Task: estimate the PET-OMat-S (machine-learned potential) result for intermetallic IrCu [#65].
Answer: volume 13.7 Å³ per atom

Q: What does GGA-PBE give for Mg4S2SeTe [P3m1]?
A: The volume is 26.6 Å³ per atom.